PBE0 predicts that Ba8In8O19 (space group Cm) has a calculated band gap of 3.23 eV.
r2SCAN predicts that Hf4 K1 Se8 (0001) (space group R-3m) has a surface energy of 0.12 J/m².
r2SCAN+U predicts that Ca1 Co1 Nd1 O4 (001) (space group I4mm) (spin-restricted) (remark: may be polar) has a surface energy of 1.28 J/m².
r2SCAN gives Au3 Ga5 Sc2 (space group Ibam) a volume of 18.3 Å³ per atom.
r2SCAN gives the (101) surface of Nb8Os (space group I4/mmm) a surface energy of 2.65 J/m².
r2SCAN gives F6 Li2 Mn1 Zn1 (space group R3) (remark: the magnetic order is undecided) a largest atomic moment of 4.19 μB, a magnetisation of 0.00 T and a lead of parallel spins over the best other order of 0.0 meV per magnetic atom.
r2SCAN+rVV10 gives the (010) surface of SnGeTe2 (space group Pm) a surface energy of 0.39 J/m².
r2SCAN predicts that the (001) surface of HoScO3 (space group Pnma) has a surface energy of 1.53 J/m².
r2SCAN gives α-V3S a spread of the superconducting gap over the Fermi surface in r2SCAN, with any correction for spin-orbit coupling of 20 %, a London penetration depth without defects in r2SCAN, with any correction for spin-orbit coupling of 129 nm, a coherence length without defects in r2SCAN, with any correction for spin-orbit coupling of 28 nm, a product of λ and the phonons' mean square energy in r2SCAN, with any correction for spin-orbit coupling of 475 meV² and a logarithmic mean energy of the phonons that couple in r2SCAN, with any correction for spin-orbit coupling of 23.8 meV.
Ziman's formula (on r2SCAN's electron-phonon coupling, with PBEsol's spin-orbit correction) gives Sc3 Se2 Te2 (space group C2/m) a rise of the phonon-limited resistivity with temperature at 300 K of 0.365 % per K.
r2SCAN+rVV10 gives the (010) facet of CsCOF3 (cesium trifluoromethanolate) (space group P2_1/c) a surface energy of 0.19 J/m².
r2SCAN gives Mg1 O3 Pt1 (space group R3c) a bulk modulus of 201 GPa.